First-principles data

At the optB88-vdW level, an Au_Ir center (site 3 of 3) in orthorhombic B4 Ca2 Ir5 in Fmmm (1 out of 15) (remark: doubtful: it includes the strain energy of another functional's geometry) shows a substitution energy of 1.59 eV.
According to PET-OMat-S (machine-learned potential), a Zn_Ga center in tetragonal Co1 Fe4 Ga1 in P4/mmm (1 out of 4) has a substitution energy of 0.38 eV.
According to r²SCAN+rVV10, Cd substituting for Mg in Mg2LaPd in Cmcm (1 in 12) has a substitution energy of -0.27 eV.
According to SevenNet-l3i5 (machine-learned potential), a Ga_Ge center in tetragonal Ge1 Hf1 S1 in P4/nmm (1 out of 8) has a substitution energy of 0.03 eV.